compound  system  theory  remark  result
gaseous WO(OiPr)4  -  PBE0-D3(BJ)  -  dipole moment 2.52 D; HOMO energy -7.79 eV; calculated HOMO-LUMO gap 5.91 eV; zero-point energy 1041.2 kJ/mol; standard entropy at 298 K 706 J/(mol K); harmonic wavenumber of the strongest infrared band 1021 cm-1
gaseous [La(OSiMe3)3]2  -  PBE0-D3(BJ)  -  dipole moment 0.09 D; HOMO energy -7.36 eV; calculated HOMO-LUMO gap 6.58 eV; zero-point energy 1807.2 kJ/mol; standard entropy at 298 K 1344 J/(mol K); harmonic wavenumber of the strongest infrared band 936 cm-1
an isolated pair of neutral Rh and Bi atoms  lowest electronic state found, positive if the Bi end is positive  scalar-relativistic r2SCAN  -  dipole moment (0.9 Å apart) 2.76 D; dipole moment (1 Å apart) 0.98 D; dipole moment (1.1 Å apart) 1.11 D; dipole moment (1.2 Å apart) 1.98 D; dipole moment (1.3 Å apart) 1.09 D; dipole moment (1.4 Å apart) 0.80 D
boron–arsenic neutral-atom pair in isolation  lowest electronic state found, positive if the As end is positive  scalar-relativistic r2SCAN  -  dipole moment (1.4 Å apart) -0.66 D; dipole moment (1.5 Å apart) -0.69 D; dipole moment (1.6 Å apart) 0.23 D
gaseous MoH(OSiH2OSiH2OH)Cp2  -  ωB97X-D3(BJ)  -  dipole moment 6.97 D
gaseous Se(iBu)2  -  PBE0-D3(BJ)  -  dipole moment 1.63 D; HOMO energy -5.96 eV; calculated HOMO-LUMO gap 5.71 eV; zero-point energy 642.9 kJ/mol; standard entropy at 298 K 461 J/(mol K); harmonic wavenumber of the strongest infrared band 3118 cm-1
gaseous Hf(NH2)(NMe2)3  -  PBE0-D3(BJ)  -  dipole moment 0.41 D; HOMO energy -5.83 eV; calculated HOMO-LUMO gap 5.49 eV; zero-point energy 703.1 kJ/mol; standard entropy at 298 K 585 J/(mol K); harmonic wavenumber of the strongest infrared band 2964 cm-1
gaseous Zr(NMe2)3  -  PBE0-D3(BJ)  -  dipole moment 0.15 D; HOMO energy -3.89 eV; calculated HOMO-LUMO gap 3.01 eV; zero-point energy 639.4 kJ/mol; standard entropy at 298 K 526 J/(mol K); harmonic wavenumber of the strongest infrared band 2968 cm-1
gaseous Si(CH2CH3)(CH3)2(N(CH3)2)  -  ωB97X-D3(BJ)  -  dipole moment 0.36 D
gaseous WF5(NCO)  -  PBE0-D3(BJ)  -  dipole moment 1.56 D; HOMO energy -10.29 eV; calculated HOMO-LUMO gap 5.79 eV; zero-point energy 67.8 kJ/mol; standard entropy at 298 K 411 J/(mol K); harmonic wavenumber of the strongest infrared band 2365 cm-1
gaseous [ZnMe(SMe)]2  -  PBE0-D3(BJ)  -  dipole moment 1.22 D; HOMO energy -6.84 eV; calculated HOMO-LUMO gap 5.83 eV; zero-point energy 392.6 kJ/mol; standard entropy at 298 K 542 J/(mol K); harmonic wavenumber of the strongest infrared band 703 cm-1
gaseous La(C5H5)3  from the crystal with space group P21/c, 8 formula units per primitive cell, hypothetical packing copied from the Ho analogue  rev-vdW-DF2  -  dipole moment 0.04 D; mean La-C bond length 2.826 Å
gaseous MoCpBr  name: bromo(cyclopentadienyl)molybdenum  ωB97M-V without VV10//ωB97X-D3(BJ)  -  dipole moment 3.53 D
gaseous Sc(C5HMe4)2(BH4) (C5HMe4 has SMILES Cc1c(C)c(C)[cH-]c1C)  from the crystal with space group P21/c, 4 formula units per primitive cell  rev-vdW-DF2  -  dipole moment 3.64 D; mean Sc-C bond length 2.466 Å; mean Sc-B bond length 2.515 Å
gaseous IrCl  -  PBE0-D3(BJ)  spin-orbit coupling is treated only roughly  dipole moment 2.89 D; HOMO energy -6.76 eV; calculated HOMO-LUMO gap 3.25 eV; zero-point energy 2.4 kJ/mol; standard entropy at 298 K 256 J/(mol K); harmonic wavenumber of the strongest infrared band 406 cm-1
gaseous Ir(CO)3(NO)  -  PBE0-D3(BJ)  -  dipole moment 0.46 D; HOMO energy -7.31 eV; calculated HOMO-LUMO gap 5.16 eV; zero-point energy 85.8 kJ/mol; standard entropy at 298 K 408 J/(mol K); harmonic wavenumber of the strongest infrared band 2122 cm-1
an isolated pair of neutral Tc and Cs atoms  lowest electronic state found, positive if the Cs end is positive  scalar-relativistic r2SCAN  -  dipole moment (2.4 Å apart) 5.60 D; dipole moment (2.6 Å apart) 5.99 D
gaseous SiH2(nPr)  name: dihydrido(propyl)silicon  ωB97M-V without VV10//ωB97X-D3(BJ)  -  dipole moment 1.01 D
gaseous GeH(NH2)2  name: diamidohydridogermanium  ωB97M-V without VV10//ωB97X-D3(BJ)  -  dipole moment 1.66 D
an isolated pair of neutral H and Cs atoms  lowest electronic state found, positive if the Cs end is positive  scalar-relativistic r2SCAN  -  dipole moment (2 Å apart) 5.36 D
gaseous SeH(SiH3)  name: hydrido(silyl)selenium  ωB97M-V without VV10//ωB97X-D3(BJ)  -  dipole moment 0.81 D
an isolated pair of neutral H and I atoms  lowest electronic state found, positive if the I end is positive  scalar-relativistic r2SCAN  -  dipole moment (0.6 Å apart) -0.57 D; dipole moment (0.7 Å apart) -0.72 D; dipole moment (0.8 Å apart) -0.75 D; dipole moment (0.9 Å apart) -0.71 D; dipole moment (1 Å apart) -0.65 D; dipole moment (1.1 Å apart) -0.59 D
gaseous Hf(MeCp)Me  name: methyl(methylcyclopentadienyl)hafnium  ωB97M-V without VV10//ωB97X-D3(BJ)  spin-contaminated  dipole moment 2.09 D
gaseous Ti(CH2SiMe3)Cl3  -  PBE0-D3(BJ)  -  dipole moment 2.54 D; HOMO energy -8.22 eV; calculated HOMO-LUMO gap 5.32 eV; zero-point energy 370.0 kJ/mol; standard entropy at 298 K 526 J/(mol K); harmonic wavenumber of the strongest infrared band 864 cm-1
gaseous Ir(acac)  acac: acetylacetonate  ωB97X-D3(BJ)  -  dipole moment 2.35 D
gaseous YF  -  PBE0-D3(BJ)  -  dipole moment 1.88 D; HOMO energy -4.76 eV; calculated HOMO-LUMO gap 2.90 eV; zero-point energy 3.8 kJ/mol; standard entropy at 298 K 232 J/(mol K); harmonic wavenumber of the strongest infrared band 633 cm-1
gaseous Ta(NtBu)Br3  name: tribromo(tert-butylimido)tantalum  ωB97M-V without VV10//ωB97X-D3(BJ)  -  dipole moment 2.18 D
gaseous AuMe(PMe3)  name: methyl(trimethylphosphine)gold  ωB97M-V without VV10//ωB97X-D3(BJ)  -  dipole moment 6.11 D
gaseous AlHF2  -  PBE0-D3(BJ)  -  dipole moment 1.41 D; HOMO energy -10.16 eV; calculated HOMO-LUMO gap 9.16 eV; zero-point energy 30.7 kJ/mol; standard entropy at 298 K 265 J/(mol K)
chlorine–gallium neutral-atom pair in isolation  lowest electronic state found, positive if the Ga end is positive  scalar-relativistic r2SCAN  -  dipole moment (0.2 Å apart) 0.17 D; dipole moment (0.25 Å apart) -5.72 D; dipole moment (0.3 Å apart) -5.65 D; dipole moment (0.35 Å apart) -5.85 D; dipole moment (0.4 Å apart) -2.39 D; dipole moment (0.45 Å apart) -3.42 D
gaseous SiCl(CH3)3  -  PBE0-D3(BJ)  -  dipole moment 2.26 D; HOMO energy -8.34 eV; calculated HOMO-LUMO gap 8.03 eV; zero-point energy 295.1 kJ/mol; standard entropy at 298 K 362 J/(mol K)
selenium–strontium neutral-atom pair in isolation  lowest electronic state found, positive if the Sr end is positive  scalar-relativistic r2SCAN  -  dipole moment (1.3 Å apart) 0.99 D; dipole moment (1.4 Å apart) -0.14 D; dipole moment (1.5 Å apart) -0.18 D; dipole moment (1.6 Å apart) 0.95 D; dipole moment (1.8 Å apart) 3.97 D; dipole moment (2 Å apart) 6.57 D